Simulation summary

(1 0 0)-oriented ordered Ga0.5Al0.5Sb surface (Pmn21, no. 31), t_film = 4.3 Å | rev-vdW-DF2 | electron affinity (EA): 3.97 eV
(11-20)-oriented PdNiF6 surface (R-3, no. 148), t_film = 7.4 Å | HSE | electron affinity (EA): 7.17 eV
(1 1 0)-oriented Ga2GeS surface (I-42d, no. 122), t_film = 4.0 Å | r²SCAN | electron affinity (EA): 3.63 eV
(1 0 0)-oriented K2CaSn2S4 surface (C2/m, no. 12), t_film = 6.5 Å | r2SCAN+D3(BJ) | electron affinity (EA): 2.40 eV